{"compound": "As4 Cd1 Mg1 Sn2", "space_group": "I-4, #82", "method": "r2SCAN+rVV10 and r2SCAN", "electron Frohlich coupling": 0.076, "electron polaron binding [meV]": 2.2, "electron polaron mass [m_e]": 0.051, "hole Frohlich coupling": 0.189, "hole polaron binding [meV]": 5.4, "mean longitudinal polar phonon [meV]": 28}
{"compound": "N4 Sr4 Zr1", "space_group": "P-1, #2", "method": "r2SCAN meta-GGA", "electron Frohlich coupling": 1.25, "electron polaron binding [meV]": 63, "electron polaron mass [m_e]": 0.50, "mean longitudinal polar phonon [meV]": 50}
{"compound": "ordered Sb2Se2.625S0.375", "space_group": "P-1, #2", "method": "r2SCAN+rVV10 and r2SCAN", "electron Frohlich coupling": 1.11, "electron polaron binding [meV]": 20, "electron polaron mass [m_e]": 0.49, "hole Frohlich coupling": 1.57, "hole polaron binding [meV]": 29, "hole polaron mass [m_e]": 1.4}
{"compound": "Nb3Sb2Te5", "space_group": "I-43m", "method": "r2SCAN meta-GGA", "electron Frohlich coupling": 0.072, "electron polaron binding [meV]": 1.6, "electron polaron mass [m_e]": 0.35, "hole Frohlich coupling": 0.190, "hole polaron binding [meV]": 4.2, "hole polaron mass [m_e]": 2.0}
{"compound": "O3 Sr1", "space_group": "Aea2, #41", "method": "r2SCAN meta-GGA", "electron Frohlich coupling": 5.61, "hole Frohlich coupling": 7.26, "mean longitudinal polar phonon [meV]": 33}
{"compound": "kurgantaite (SrCaB5O9Cl·H2O)", "method": "r2SCAN meta-GGA", "electron Frohlich coupling": 3.81, "electron polaron binding [meV]": 185, "electron polaron mass [m_e]": 1.3, "hole Frohlich coupling": 11.8, "mean longitudinal polar phonon [meV]": 46}
{"compound": "ordered Mg0.5Cd0.5S", "space_group": "P-4m2, #115", "method": "r2SCAN meta-GGA", "electron Frohlich coupling": 0.784, "electron polaron binding [meV]": 33, "electron polaron mass [m_e]": 0.27, "hole Frohlich coupling": 1.61, "hole polaron binding [meV]": 68, "hole polaron mass [m_e]": 1.4}
{"compound": "Ca3Al2O6", "space_group": "I4/mmm", "method": "r2SCAN meta-GGA", "electron Frohlich coupling": 2.66, "electron polaron binding [meV]": 189, "electron polaron mass [m_e]": 1.1, "hole Frohlich coupling": 3.95, "hole polaron binding [meV]": 287, "mean longitudinal polar phonon [meV]": 69}
{"compound": "B36 C1 Ca3 Si9", "space_group": "R3m, #160", "method": "r2SCAN meta-GGA", "electron Frohlich coupling": 0.370, "electron polaron binding [meV]": 14, "hole Frohlich coupling": 0.378, "hole polaron binding [meV]": 14, "hole polaron mass [m_e]": 0.85, "mean longitudinal polar phonon [meV]": 37}
{"compound": "Ag1 Bi1 O8 Se2", "space_group": "I-4, #82", "method": "r2SCAN meta-GGA", "electron Frohlich coupling": 2.98, "electron polaron binding [meV]": 118, "electron polaron mass [m_e]": 1.2, "hole Frohlich coupling": 6.71, "mean longitudinal polar phonon [meV]": 38}
{"compound": "Ba1 Cu2 O2", "space_group": "I4_1/amd, #141", "method": "r2SCAN meta-GGA", "electron Frohlich coupling": 1.67, "electron polaron binding [meV]": 44, "electron polaron mass [m_e]": 0.52, "hole Frohlich coupling": 3.48, "hole polaron binding [meV]": 91, "mean longitudinal polar phonon [meV]": 26}
{"compound": "B1 rubidium chloride", "method": "r2SCAN+rVV10 and r2SCAN", "electron Frohlich coupling": 3.55, "electron polaron binding [meV]": 83, "electron polaron mass [m_e]": 0.93, "hole Frohlich coupling": 9.49, "mean longitudinal polar phonon [meV]": 22}
{"compound": "CuCdAlTe3", "space_group": "Cm", "method": "r2SCAN+rVV10 and r2SCAN", "electron Frohlich coupling": 0.214, "electron polaron binding [meV]": 5.2, "electron polaron mass [m_e]": 0.13, "hole Frohlich coupling": 0.411, "hole polaron binding [meV]": 10, "hole polaron mass [m_e]": 0.38}
{"compound": "F2 O6 S2 Zn1", "space_group": "P-3, #147", "method": "r2SCAN+rVV10 and r2SCAN", "electron Frohlich coupling": 2.96, "electron polaron binding [meV]": 159, "electron polaron mass [m_e]": 1.2, "hole Frohlich coupling": 8.95, "mean longitudinal polar phonon [meV]": 51}
{"compound": "Bi2 Hf3 Ni4 Sb2", "space_group": "I-42m, #121", "method": "r2SCAN meta-GGA", "electron Frohlich coupling": 0.121, "electron polaron binding [meV]": 3.5, "electron polaron mass [m_e]": 0.38, "hole Frohlich coupling": 0.155, "hole polaron binding [meV]": 4.5, "hole polaron mass [m_e]": 0.55}
{"compound": "SrCaMgAs2", "space_group": "Cmc21", "method": "r2SCAN+rVV10 and r2SCAN", "electron Frohlich coupling": 0.965, "electron polaron binding [meV]": 25, "electron polaron mass [m_e]": 0.42, "hole Frohlich coupling": 1.01, "hole polaron binding [meV]": 27, "hole polaron mass [m_e]": 0.49}
{"compound": "CsH2AsO4", "space_group": "Fdd2", "method": "r2SCAN meta-GGA", "electron Frohlich coupling": 3.56, "electron polaron binding [meV]": 168, "electron polaron mass [m_e]": 1.1, "hole Frohlich coupling": 14.5, "mean longitudinal polar phonon [meV]": 45}
{"compound": "Cu2ZnSnSeS3", "space_group": "P1", "method": "r2SCAN meta-GGA", "electron Frohlich coupling": 0.129, "electron polaron binding [meV]": 4.3, "electron polaron mass [m_e]": 0.10, "hole Frohlich coupling": 0.312, "hole polaron binding [meV]": 11, "mean longitudinal polar phonon [meV]": 34}
{"compound": "Al2 As4 Ba3", "space_group": "Pnma, #62", "method": "r2SCAN+rVV10 and r2SCAN", "electron Frohlich coupling": 1.58, "electron polaron binding [meV]": 33, "electron polaron mass [m_e]": 1.2, "mean longitudinal polar phonon [meV]": 21}
{"compound": "K2UO4", "space_group": "I4/mmm", "method": "r2SCAN meta-GGA", "electron Frohlich coupling": 19.5, "hole Frohlich coupling": 7.15, "mean longitudinal polar phonon [meV]": 59}
{"compound": "CaCl2·2H2O", "space_group": "Pbcn, #60", "method": "r2SCAN+rVV10 and r2SCAN", "electron Frohlich coupling": 3.09, "electron polaron binding [meV]": 133, "electron polaron mass [m_e]": 0.88, "mean longitudinal polar phonon [meV]": 41}
{"compound": "Fe1 Hf1 Ru1 Si1", "space_group": "F-43m, #216", "method": "r2SCAN meta-GGA", "electron Frohlich coupling": 0.399, "electron polaron binding [meV]": 16, "hole Frohlich coupling": 0.188, "hole polaron binding [meV]": 7.7, "hole polaron mass [m_e]": 0.30, "mean longitudinal polar phonon [meV]": 41}
{"compound": "WOCl4 (tungsten tetrachloride oxide)", "space_group": "I4, #79", "method": "r2SCAN+rVV10 and r2SCAN", "electron Frohlich coupling": 2.11, "electron polaron binding [meV]": 106, "electron polaron mass [m_e]": 3.8, "hole Frohlich coupling": 4.02, "mean longitudinal polar phonon [meV]": 47}
{"compound": "Al1 P1 Se4", "space_group": "P-42c, #112", "method": "r2SCAN+rVV10 and r2SCAN", "electron Frohlich coupling": 0.757, "electron polaron binding [meV]": 27, "electron polaron mass [m_e]": 0.94, "hole Frohlich coupling": 0.782, "hole polaron binding [meV]": 28, "hole polaron mass [m_e]": 1.0}
{"compound": "ordered In0.5Al0.5P", "space_group": "P-4m2, #115", "method": "r2SCAN meta-GGA", "electron Frohlich coupling": 0.318, "electron polaron binding [meV]": 15, "electron polaron mass [m_e]": 0.42, "hole Frohlich coupling": 0.328, "hole polaron binding [meV]": 16, "hole polaron mass [m_e]": 0.48}
{"compound": "ordered Ba0.5Sr1.5Ge", "space_group": "Pmc2_1, #26", "method": "r2SCAN meta-GGA", "electron Frohlich coupling": 0.510, "electron polaron binding [meV]": 8.2, "electron polaron mass [m_e]": 0.21, "hole Frohlich coupling": 0.684, "hole polaron binding [meV]": 11, "hole polaron mass [m_e]": 0.31}
{"compound": "Ca1 Nb2 O11 P2", "space_group": "C2/c, #15", "method": "r2SCAN meta-GGA", "electron Frohlich coupling": 5.04, "electron polaron binding [meV]": 452, "hole Frohlich coupling": 6.03, "mean longitudinal polar phonon [meV]": 83}
{"compound": "Ga1 O6 Sc1 Zn3", "space_group": "R3m, #160", "method": "r2SCAN meta-GGA", "electron Frohlich coupling": 1.33, "electron polaron binding [meV]": 95, "electron polaron mass [m_e]": 0.42, "hole Frohlich coupling": 3.88, "hole polaron binding [meV]": 286, "hole polaron mass [m_e]": 14}
{"compound": "Ag1 Ga1 O8 Se2", "space_group": "C2/m, #12", "method": "r2SCAN meta-GGA", "electron Frohlich coupling": 2.26, "electron polaron binding [meV]": 102, "electron polaron mass [m_e]": 0.66, "hole Frohlich coupling": 8.60, "mean longitudinal polar phonon [meV]": 44}
{"compound": "half-Heusler DyNiBi", "method": "r2SCAN meta-GGA", "electron Frohlich coupling": 0.152, "electron polaron binding [meV]": 3.3, "hole Frohlich coupling": 0.085, "hole polaron binding [meV]": 1.9, "hole polaron mass [m_e]": 0.29, "mean longitudinal polar phonon [meV]": 22}
{"compound": "F5 Sb1 Zn1", "space_group": "P2_1/c, #14", "method": "r2SCAN meta-GGA", "electron Frohlich coupling": 4.18, "electron polaron binding [meV]": 222, "electron polaron mass [m_e]": 2.3, "hole Frohlich coupling": 8.38, "mean longitudinal polar phonon [meV]": 50}
{"compound": "Ca3Al3TaSi2O14 (calcium tantalum aluminum silicate)", "space_group": "P321, #150", "method": "r2SCAN meta-GGA", "electron Frohlich coupling": 8.22, "mean longitudinal polar phonon [meV]": 58}